Calculations on Al/Ru-terminated RuAl(110) with H in a subsurface interstitial position (most favorable subsurface site in the top 2.15 Å for the most weakly adsorbed atom at a coverage of 10.5 H atoms per nm² (8 per supercell), the rest left on the surface) with rev-vdW-DF2 yield a H vibrational frequency (lowest of three modes, frozen lattice) of 888 cm^-1, a wavenumber ν̃ of the second highest of three localised hydrogen vibrations in a static lattice of 970 cm^-1 and a frozen-host frequency of the hardest of the three vibrational modes of the hydrogen atom of 1766 cm^-1. Calculations on gallium in place of an tungsten atom in amorphous W4N (mean across local environments, one per site) with PBEsol on r²SCAN geometries (remark: not checked against measurements; a learned potential made the glass) yield an E_sub (vs. bulk Ga and bulk W) of -0.01 eV. Calculations on an ordered monolayer of the thiol C8H18S (R-SH → RS* + ½ H2, R = octyl) on clean Cu(110) (molecular coverage 3.72 nm⁻², 1 per periodic cell) with r²SCAN+rVV10 on rev-vdW-DF2 geometries (remark: not checked against measurements; without the metal adatoms that real thiolates bind; a thicker slab binds a little more weakly) yield a reaction energy per molecule relative to the uncoated surface and gas-phase molecules (negative = favorable) of -2.27 eV. Calculations on the dissociation of adsorbed CH2OH into adsorbed CHOH and H on Rh(100) with harmonic transition-state theory on r²SCAN+rVV10//rev-vdW-DF2 (remark: the same calculation in rev-vdW-DF2 missed its lab check on barriers) yield a log10 k_fwd (s⁻¹) at 200 °C of 12.0, a log10 k_fwd (s⁻¹) at 300 °C of 12.2, a log10 k_fwd (s⁻¹) at 400 °C of 12.4 and a log10 of the reverse rate coefficient in s⁻¹ per surface site at 300 °C, for unit coverages of the reacting species of 7.0. With rev-vdW-DF2, we obtain for the reaction MoO2Br2* → MoOBr2* + O* on Mo(110) precovered with 10.7 CO per nm² (1.12 nm² cell) (remark: this method missed its lab check on clean surfaces' barriers; the saddle has no imaginary mode on a rigid slab; any barrier to entering the layer is left out; further bonds break past the saddle) an ETS − E(gas-phase reactant) of -0.89 eV. Calculations on interstitial Rh in amorphous In2O3 (net charge -1, Fermi energy at midgap, cell average over ground-state sites) with HSE06 on r²SCAN geometries (remark: not checked against measurements; a learned potential made the glass; charge or spin leaves the guest in some cells; an electronic state is unsure) yield a solution energy (atomic Rh reference) of -2.27 eV. With ωB97M-V//r²SCAN+rVV10, we obtain for the ligand transfer Cl* + H(Me2amd) → Me2amd* + HCl (Me2amd = N,N'-dimethylacetamidinate), which hands Me2amd to a top Hf atom (originally bonded to 4 O and 3 Cl) on chlorinated monoclinic HfO2(-111), with 9.2 Cl per nm² (1.31 nm² cell) (remark: r2SCAN+rVV10 missed its lab check on barriers; a far lower form of the product probably exists; a lower path may exist; a surface atom is also pulled from its site; includes the strain of a crowded layer; the saddle may be that of another motion) a reverse reaction barrier with the products still adsorbed of 0.20 eV. Calculations on the band of the Hf-O stretch of O bonded to Hf and In (mixed with the motion of the slab's own bonds; one mode per cell) at the reacting site after the step Hf-O-H* + InMe3 → Hf-O-InMe2* + CH4 (earlier: HfCl4 binds at O-H and loses Cl as HCl, then H2O replaces the grafted group's Cl with OH, releasing HCl (three times)) on (101)-oriented alpha-cristobalite SiO2 with 4.9 Q3 Si-OH surface sites per nm² (cell area 1.6 nm²) with DFT (PBEsol) (remark: not checked against measurements; noisy force constants; the product may have lower forms; less sure, as it couples to atoms that were held; rough, from few k-points) yield an infrared intensity per cell, sum of the two in-plane polarizations of 230 km/mol. Calculations on an ordered monolayer of the thiol C12H26S (R-SH → RS* + H*, R = dodecyl, H* on a surface anion) on clean RuO2(110) (molecular coverage 5.1 nm⁻², 2 per periodic cell) with rev-vdW-DF2 (remark: not checked against measurements; r2SCAN+rVV10's magnetism here may be an artefact; a packing that reacted further is lower, so the layer may not last; without spin, though the layer may be magnetic) yield a reaction energy per molecule relative to the uncoated surface and gas-phase molecules (negative = favorable) of -2.70 eV and a reaction energy per unit area relative to the uncoated surface and gas-phase molecules (negative = favorable) of -13.8 eV/nm². Calculations on an O atom (bonded to 2 Zr at 2.13 to 2.23 Å and 2 Hf at 2.16 to 2.23 Å; 2.8 Å from the defect's centre; 4.1 Å into the orthorhombic Hf0.5Zr0.5O2 from the electrode's outer plane that the polarization points towards) at interstitial F (2.5 Å into the orthorhombic Hf0.5Zr0.5O2 from the electrode's outer plane that the polarization points towards) in a stack of W(001)/Hf0.5Zr0.5O2 (orthorhombic)/W(001) + 6.0 O/nm² with PBEsol ΔSCF on r²SCAN geometries (remark: atoms' shifts narrowly missed their lab check; one small model of the interface; the stack has a lower, rebuilt form; includes a wider rearrangement of the stack; the oxide's binding energies are probably too high) yield an O 1s BE (vs. EF, calibrated to one measured line) of 531.05 eV. With ωB97X-D3(BJ), we obtain for the gas-phase ligand exchange WH2Cp2 + SiH3N(CH3)2 → WH(N(CH3)2)Cp2 + SiH4 a ΔSr(T = 298 K, P = 1 bar) of -31.7 J/(mol K) and a ΔZPVE from reactants to products of -5.2 kJ/mol. Calculations on MeOH adsorbed on GaN(0001), with three Cl for every four top Ga atoms (associative (non-dissociative) adsorption at 0.95 nm⁻²) with r²SCAN+rVV10 (remark: not checked against measurements; the slab has an unscreened polarization field; at best metastable, as a reacted form is lower in r2SCAN+rVV10) yield an Ead (negative values indicate attraction to the surface) of -0.64 eV. Calculations on a near-interface Si vacancy in SiO2/Si0.75Ge0.25(110) with the Si0.75Ge0.25 strained to match Si (Si0.75Ge0.25 side of interface 2, d = 6.5 Å, NN = 2 Ge + 2 Si) with DFT (r2SCAN) (remark: one site in one model; one charge is only metastable; a nearby site is lower; a lower state of another sort isn't counted; the defect moves or rebonds away from this site; the same calculation in HSE06 missed its lab check) yield a (-2/-3) charge transition level above the VBM of Si0.75Ge0.25 of 0.89 eV. With transition-state theory on r²SCAN+rVV10, we obtain for a single Co adatom on Ta(110) with Cu in a quarter of its top layer (remark: not checked against measurements; the adatom is metastable, as it's lower once it enters or rearranges the surface; functionals disagree on its spin; the added element's arrangement is assumed; the prefactor is assumed, and may be tenfold off) a Γex per path for adatom exchange with a surface atom at 25 °C of 92 s⁻¹, a Γex per path for adatom exchange with a surface atom at 100 °C of 13000 s⁻¹, a Γex per path for adatom exchange with a surface atom at 250 °C of 3.8e+06 s⁻¹ and a Γex per path for adatom exchange with a surface atom at 400 °C of 8.9e+07 s⁻¹. With r²SCAN+rVV10, we obtain for a surface O atom (bonded to H and 3 Al; donating an H bond to S; 0.1 Å above the adsorbate-free surface's top heavy atom) beside reacted EtSH (split into C2H5S (on Al) and H (on O)) on clean α-Al2O3(1-102) (coverage 0.82 × 10¹⁴ cm⁻²) (remark: other products may be lower) an O–H bond length of 1.02 Å, a length of the shortest oxygen–aluminum bond of 1.85 Å, a d_max(O–Al) of 2.15 Å and a hydrogen-bond distance from the donated H to the S acceptor of 2.04 Å. With DD-r²SCAN, we obtain for Os on Ga's site in beta-Ga2O3 (space group C2/m) (on the Ga site with 6 O neighbours at a mean 2.00 Å, net spin 3 μB at charge +2 and 2 μB at charge +1) (remark: such values missed their lab check) an E_rel (q = +2, from the q = +1 geometry) of 0.91 eV, a S (q = +2, from the q = +1 geometry) of 17, an accepting-mode phonon energy ħΩ for charge state +2, along the +2/+1 configuration coordinate of 48 meV, an E_rel (q = +1, from the q = +2 geometry) of 0.94 eV, a S (q = +1, from the q = +2 geometry) of 17 and an accepting-mode phonon energy ħΩ for charge state +1, along the +2/+1 configuration coordinate of 48 meV.